r²SCAN gives UReB3 (P63/mmc) a lowest optical phonon at the zone centre (negative if imaginary) of 120.0 cm⁻¹.
SevenNet-l3i5 (machine-learned potential) gives rhombohedral AuAgO₂ (R3̄m) a lowest optical phonon at the zone centre (negative if imaginary) of 75.21 cm⁻¹.
SevenNet-0 (machine-learned potential) predicts that trigonal Co₃Ag₄Cu₅ (P3m1) has a lowest optical phonon at the zone centre (negative if imaginary) of 20.24 cm⁻¹.
PBEsol gives monoclinic MnFe₈Pt₃ (P2/m) (remark: not the ground state) a lowest optical phonon at the zone centre (negative if imaginary) of 43.72 cm⁻¹.
MACE-MPA-0 (machine-learned potential) predicts that CoCuNi4Al8 (P2/m) has a lowest optical phonon at the zone centre (negative if imaginary) of 118.3 cm⁻¹.
r2SCAN+D3(BJ) gives monoclinic C₂₉H₂₃OP (Cc) (at a pressure of 2 GPa) a lowest optical phonon at the zone centre (negative if imaginary) of 38.94 cm⁻¹.
MEAM (force field) gives rhombohedral Pt₄Cu₃ (R3) a lowest optical phonon at the zone centre (negative if imaginary) of 91.93 cm⁻¹.
PBEsol predicts that Cu2HgGeSeS2Te (Cm) has a lowest optical phonon at the zone centre (negative if imaginary) of 31.21 cm⁻¹.
PET-MAD-S 1.6 (machine-learned potential) predicts that orthorhombic ZrNbHg₆ (Amm2) has a lowest optical phonon at the zone centre (negative if imaginary) of 28.45 cm⁻¹.
PET-MAD-S 1.6 (machine-learned potential) gives orthorhombic thallium lead iodide (TlPbI₃) (Pnma) a lowest optical phonon at the zone centre (negative if imaginary) of 12.19 cm⁻¹.
PBEsol gives rhombohedral MnNiF₆ (R3̄) a lowest optical phonon at the zone centre (negative if imaginary) of 127.6 cm⁻¹.
PET-OMat-S (machine-learned potential) predicts that Y3Pd3CdIn2 (Amm2) has a lowest optical phonon at the zone centre (negative if imaginary) of 72.47 cm⁻¹.
rVV10 predicts that CuBiSb (I4mm) has a lowest optical phonon at the zone centre (negative if imaginary) of 20.76 cm⁻¹.
PBEsol gives trigonal BeCd₅S₂Te₄ (P3m1) a lowest optical phonon at the zone centre (negative if imaginary) of 14.67 cm⁻¹.
MACE-MPA-0 (machine-learned potential) predicts that LaCuGe (P-6m2) (+1.5% biaxial strain in the (0001) plane, other dimensions held) has a lowest optical phonon at the zone centre (negative if imaginary) of 86.88 cm⁻¹.
MEAM (force field) predicts that L12 TiPd₃ (biaxially strained by -1.2% in the (111) plane) has a lowest optical phonon at the zone centre (negative if imaginary) of 135.2 cm⁻¹.
SevenNet-l3i5 (machine-learned potential) gives Mn7Ni3 (C2/m) (remark: not the ground state) a lowest optical phonon at the zone centre (negative if imaginary) of 74.58 cm⁻¹.
MACE-MPA-0 (machine-learned potential) predicts that trigonal CoAu₅Ga₂Bi₂ (P3m1) has a lowest optical phonon at the zone centre (negative if imaginary) of 18.04 cm⁻¹.
PET-OMat-S (machine-learned potential) gives orthorhombic TiNb₃B₄ (Pmm2) a lowest optical phonon at the zone centre (negative if imaginary) of 160.9 cm⁻¹.
HSE06 gives Lu4CGa2 (I4/mmm) a lowest optical phonon at the zone centre (negative if imaginary) of 73.99 cm⁻¹.
rVV10 gives monoclinic Sn₂GeZnS₄ (Pm) a lowest optical phonon at the zone centre (negative if imaginary) of 39.99 cm⁻¹.
EAM (force field) gives orthorhombic Co₇Cu (Imm2) a lowest optical phonon at the zone centre (negative if imaginary) of 92.93 cm⁻¹.
PET-OMat-S (machine-learned potential) gives orthorhombic Fe₂CoNiB₄ (Amm2) a lowest optical phonon at the zone centre (negative if imaginary) of 180.2 cm⁻¹.
PET-OMat-S (machine-learned potential) predicts that hexagonal YAgAl (P6̄m2) has a lowest optical phonon at the zone centre (negative if imaginary) of 79.33 cm⁻¹.
HISS predicts that hexagonal MoPt₇ (P6̄m2) has a lowest optical phonon at the zone centre (negative if imaginary) of 40.99 cm⁻¹.
r²SCAN predicts that Cu3BrI2 (Imm2) has a lowest optical phonon at the zone centre (negative if imaginary) of 45.33 cm⁻¹.
MACE-MPA-0 (machine-learned potential) gives MgTaRuAu (F-43m) a lowest optical phonon at the zone centre (negative if imaginary) of 104.1 cm⁻¹.
MACE-MPA-0 (machine-learned potential) predicts that monoclinic AuCoS₂ (C2/c) has a lowest optical phonon at the zone centre (negative if imaginary) of 52.49 cm⁻¹.
LDA gives B1 indium nitride (biaxially strained by -2.4% in the (001) plane) a lowest optical phonon at the zone centre (negative if imaginary) of 164.6 cm⁻¹.
rVV10 predicts that orthorhombic V₂Se₅ (Pmmn) has a lowest optical phonon at the zone centre (negative if imaginary) of -61.48 cm⁻¹.
PET-OMat-S (machine-learned potential) predicts that TiTa4Mo (F-43m) has a lowest optical phonon at the zone centre (negative if imaginary) of 75.56 cm⁻¹.
MACE-MPA-0 (machine-learned potential) predicts that trigonal ordered IrAl₀.₅In₀.₅ (P3̄m1) has a lowest optical phonon at the zone centre (negative if imaginary) of 55.50 cm⁻¹.